Computed values

PBEsol predicts that the band of the C-C stretch of CH bonded to two C and Ru (the lower in wavenumber of 2 such; one mode per cell) at the reacting site after the step RuCp2 → Ru(C5H5)* + C5H5* on pristine Mo(110) slab (1.1 nm² cell) (remark: the product may have lower forms) has a mean bond length ⟨r⟩ of the stretching bonds of 1.427 Å.
rev-vdW-DF2 gives the band of the Si-Cl stretch of Cl bonded to Si (one mode per cell) at the reacting site after the step O-H* + SiMe3Cl → O-SiMe2Cl* + CH4 on hydroxylated (101) face of α-cristobalite SiO$_{2}$ with 4.9 OH nm⁻² present as single silanols (1.6 nm² cell) (remark: the product may have lower forms) a mean bond length ⟨r⟩ of the stretching bonds of 2.127 Å.
r2SCAN+rVV10 predicts that the band of the C-H stretch of CH2 bonded to C and two Ru (the higher in wavenumber of 2 such; 2 modes per cell) at the reacting site after the step Et* → CH2=CH2* + H* (earlier: Et is adsorbed alone) on pristine Ru(0001) slab (1.0 nm² cell) (remark: the product may have lower forms) has a mean bond length ⟨r⟩ of the stretching bonds of 1.088 Å and a Cartesian IFC between the bonded atoms in the bond direction of 31.6 eV/Å².
r2SCAN+rVV10 predicts that the band of the O-H stretch of hydrogen-bonded OH bonded to two Al (the higher in wavenumber of 2 such; one mode per cell) at the reacting site before the step O-SiMe3* + Al2Me6 → O-Al2Me5* + SiMe4 (earlier: SiMe3(NMe2) binds at O-H and loses NMe2 as HNMe2) on hydroxylated α-Al2O3(0001), with 15.3 bridging OH per nm² (1.4 nm² cell) has a mean bond length ⟨r⟩ of the stretching bonds of 0.956 Å, a Cartesian IFC between the bonded atoms in the bond direction of 50.2 eV/Å² and a H···C hydrogen-bond length of 2.00 Å.